Simulation summary

- Sb2S2Te (I41md): DFT-PBEsol (remark: doubtful) ρ_calc 4.941 g/cm^3
- tetragonal In₂FeF₄ (I4/mmm): DFT (r2SCAN) lattice constant a 4.048 angstrom, unit-cell edge length c 14.28 angstrom, ρ_calc 5.130 g/cm^3, mean nearest-neighbour distance 2.277 angstrom